Simulation summary

Calculations on a Zn atom (bonded to 4 O at 1.93 to 2.10 Å) in amorphous InGaZnO_x (In/Ga/Zn molar ratio 5/1/6) (quenched structure 4, no defects) with HSE06 on r2SCAN geometries (remark: such values missed their lab check; a learned potential made the glass) yield a ⁶⁷Zn quadrupole coupling constant (C_Q) of 19.5 MHz.

With r²SCAN, we obtain for a Zn atom (bonded to 4 O; 3.86 Å from the defect) at an O vacancy holding two H (charge 0; as two H on metals; the missing O was bonded to 1 Ga and 3 Zn; nearest metals Zn at 2.0 Å, Zn at 2.1 Å, Ga at 2.6 Å, Zn at 2.8 Å and Zn at 3.3 Å) in amorphous InGaZnO_x (In/Ga/Zn molar ratio 1/3/6) (remark: such values missed their lab check; a learned potential made the glass; the sign means little, as η is near 1) a ⁶⁷Zn quadrupole coupling constant (C_Q) of -28.7 MHz and a quadrupolar asymmetry of 0.93.

With r2SCAN with semicore states, we obtain for a Zn atom (bonded to 4 O at 1.91 to 2.11 Å) in a-InGaZnO4 (low density, 4.75 g/cc) (quenched structure 2, no defects) (remark: such values missed their lab check; a learned potential made the glass) a ⁶⁷Zn quadrupole coupling constant (C_Q) of 37.1 MHz.

With r²SCAN, we obtain for a Zn atom (bonded to 4 O at 1.99 to 2.04 Å) in non-crystalline In-Zn oxide of metal composition In:Zn = 1:1 (quenched structure 2, no defects) (remark: such values missed their lab check; a learned potential made the glass) a ⁶⁷Zn quadrupole coupling constant (C_Q) of 15.4 MHz and a quadrupolar asymmetry of 0.68.

With HSE06 on r2SCAN geometries, we obtain for a Zn atom (bonded to 3 O; to 4 O without the defect; 3.90 Å from the defect) at an O vacancy holding one H (charge +1; as H on metal; the missing O was bonded to 1 In, 1 Ga and 2 Zn; nearest metals Ga at 1.8 Å, Zn at 1.9 Å, In at 2.4 Å, Zn at 2.6 Å and Ga at 3.6 Å) in amorphous InGaZnO_x (In/Ga/Zn molar ratio 1/3/2) (remark: such values missed their lab check; a learned potential made the glass) a ⁶⁷Zn quadrupole coupling constant (C_Q) of 53.8 MHz.

With r²SCAN, we obtain for a Zn atom (bonded to 4 O; to 5 O without the defect; 4.00 Å from the defect) at an O vacancy (charge +2; the missing O was bonded to 2 In, 1 Ga and 1 Zn; nearest metals Zn at 2.2 Å, Ga at 2.4 Å, In at 2.4 Å, In at 2.6 Å and Zn at 3.5 Å) in amorphous InGaZnO_x (In/Ga/Zn molar ratio 2/1/1) (remark: such values missed their lab check; a learned potential made the glass; the sign means little, as η is near 1) a ⁶⁷Zn quadrupole coupling constant (C_Q) of -26.2 MHz and a quadrupolar asymmetry of 0.95.

Calculations on a Zn atom (bonded to 4 O; 3.96 Å from the defect) at an O vacancy holding one H (charge -1; as H on metal; the missing O was bonded to 1 In and 3 Zn; nearest metals Zn at 1.5 Å, Zn at 1.8 Å, In at 2.0 Å, Zn at 2.5 Å and Zn at 3.1 Å) in non-crystalline In-Zn oxide of metal composition In:Zn = 1:3 with HSE06 on r2SCAN geometries (remark: such values missed their lab check; a learned potential made the glass; it may ionize in a larger cell; metals trap two of the electrons, and in HSE06 such forms are almost never as stable as charge +1; the sign means little, as η is near 1) yield a ⁶⁷Zn quadrupole coupling constant (C_Q) of -12.7 MHz.

Calculations on a Zn atom (bonded to 3 O; to 4 O without the defect; 2.80 Å from the defect) at an O vacancy holding two H (charge +2; as one H on metal and a hydroxyl; the missing O was bonded to 1 Ga and 3 Zn; nearest metals Ga at 1.9 Å, Zn at 1.9 Å, Zn at 2.1 Å, Zn at 2.8 Å and Zn at 3.3 Å) in non-crystalline Ga-Zn oxide of metal composition Ga:Zn = 1:2 with HSE06 on r2SCAN geometries (remark: such values missed their lab check; a learned potential made the glass; the sign means little, as η is near 1) yield a ⁶⁷Zn quadrupole coupling constant (C_Q) of -44.0 MHz.